DFT results

Within PBEsol+D3, a neutral H interstitial in Ga4Se3S (space group Pmn21) (32-atom cell, from the pure elements) (remark: doubtful: it includes the strain energy of another functional's geometry) is found to have a formation enthalpy of 1.47 eV.